Crystal & System & Functional & Remark & CQ(¹¹⁵In) [MHz] & Spin density integrated over the atom's Voronoi cell [electrons] \\
\hline
bixbyite In2O3 & (Zn_In + Hf_In) complex, charge +1, spin 1/2, on the In site with 6 O at a mean 2.19 Å and the In site with 6 O at a mean 2.19 Å, about C1 symmetry, nucleus: In with 6 O at 2.12 to 2.43 Å, 2.43 Å from the atom with the most spin & PBEsol on HSE06 geometries & a lower, rearranged state exists & -103 & -0.001 \\